Crystal, Symmetry, Case, Theory, Remark, Result
Te7S, P3221, "temperature: 600, bands: hse06, carriers: electrons, doping: 19", strained cells' stresses (r2SCAN+rVV10), -, longitudinal elastic constant supplied to AMSET 38 GPa
PtTe5, "P-3m1, No. 164", -, "r2SCAN+rVV10, from the optical spectrum", -, Drude plasma energy ħω_p 2.25 eV
Al38MgSiSb40, "P-42m, No. 111", -, "a learned potential, quasi-harmonic to first order, on a structure that the potential relaxed and DFT didn't", -, "direction-averaged linear CTE at 300 K (MLIP) 4.2 ppm/°C; average linear CTE (300–1000 K, MLIP) 4.9 ppm/°C; average Grüneisen parameter at 300 K from a machine-learning potential 0.55; constant-volume temperature derivative of pressure at 300 K from a machine-learned force field 0.72 MPa/K; a-axis CTE at 300 K (MLIP) 4.6 ppm/°C; linear thermal expansivity parallel to b at T = 300 K (machine-learned force field) 4.6 ppm/°C"
Ca2Y2Sc2ZrTiO12, Pc, -, r²SCAN, -, cell volume per atom 12.2 Å^3/atom
SnGaDy(111) slab, "Cmcm, No. 63", -, r²SCAN, -, surface energy 0.85 J m-2
NiNb4Zr4, "Cmcm, No. 63", -, PBEsol with the coupling to phonons, relaxed again into space group Fmmm, linear specific heat coefficient 57.75 mJ/(mol K²)
Cu3K2Se3, "Cmcm, No. 63", -, r2SCAN+rVV10, -, variation of reflectance R with polarisation at 633 nm 12 points
sodium niobate (NaNbO3), "Pmc21, No. 26", -, r²SCAN, -, net spin moment 0.00 μB per atom
half-Heusler FeTiSb, -, -, r²SCAN, -, net spin moment 0.33 μB per atom
BiCdSr2As(010) slab, "Cmc21, No. 36", -, r2SCAN+rVV10, -, valence band maximum below the vacuum level 3.03 eV
Hf6Sn3SiO20, P2/c, -, HSE06, -, E_form -2.91 eV/atom
NaY3Se4, I4/mmm, -, "Meep, on r2SCAN", -, 248 nm extinction ratio as a wire-grid polarizer 40.3 dB; pass-axis transmittance of the wire grid at 248 nm 42 %
Al3BeSc2, "P63/mmc, No. 194", -, r²SCAN, -, mass per unit volume 2.97 g/cm^3; energy relative to competing phases 47 meV atom⁻¹; E_coh 4.18 eV/atom; total DOS at the Fermi energy 0.62 per eV per atom
Ag2InAlTe4, Pc, -, r²SCAN, -, net spin moment 0.00 μB per atom
Hf3CN, R-3, (2-1-13) surface, r²SCAN, -, surface energy 2.14 J m-2
Sn7Ti6O26, "P21, No. 4", -, "HSE06, on the structure from r2SCAN", -, ion-clamped dielectric constant from the HSE06 hybrid functional 4.63